DFT results

MgHfNi2Bi2 (1 1 0) (space group I-42d, tetragonal), 6.5 Å thick by HISS -> valence band maximum below the vacuum level 4.14 eV
InGa2As2Sb (0 1 0) (space group Cm, monoclinic), 4.2 Å thick by WC -> valence band maximum below the vacuum level 4.99 eV
anticotunnite Li2S (0 1 0), 3.8 Å thick by rVV10 -> valence band maximum below the vacuum level 4.41 eV
NbVO5 (0 1 0) (space group P21/m, monoclinic), 5.5 Å thick by HSE06 -> valence band maximum below the vacuum level 8.30 eV